1. Pd₂PtZr (P4/mmm): GGA-PBEsol V/N 16 Å³/atom
2. AlGaIn₂As₄ (Cm): B1WC calculated Eg (direct) 0.883 eV